DFT results

When Sr2Na4SeS3 [Cm] is calculated with DFT-PBEsol, the mean nearest-neighbour (NN) distance of sulfur for a coordination number of 7 is 2.899 Å and the mean nearest-neighbour (NN) distance of selenium for a coordination number of 7 is 2.956 Å.
We ran DFT-r2SCAN on Sr5N2SeS [Cm] and found that its mean nearest-neighbour (NN) distance of sulfur for a coordination number of 7 is 3.099 Å and its mean nearest-neighbour (NN) distance of selenium for a coordination number of 7 is 3.145 Å.